Computed values

Q: What does r²SCAN+rVV10 give for the (100) surface plane of tetragonal BeTe (P4$_2$/mnm)?
A: The ionization potential is 5.68 eV.

Task: estimate the DFT (r2SCAN) result for the (120) surface plane of orthorhombic ordered In$_{0.5}$Al$_{0.5}$As (Pna2$_1$).
Answer: ionization potential 5.37 eV